Calculations on ZnSc2GeN4 (space group I-4) with HSE06 yield a ΔH_f of -1.0 eV/atom.
Calculations on Br3ClKOV (space group P1, #1) with PBEsol (remark: without LO-TO splitting) yield a highest optical phonon frequency at Γ of 954 cm⁻¹.
Calculations on P2Sc3Se (space group Immm, #71) with PBEsol (remark: without LO-TO splitting) yield a highest optical phonon frequency at Γ of 341 cm⁻¹.
Calculations on HfInTiZn (space group P4mm, #99) with HSE03 yield a V/N of 19 Å^3/atom.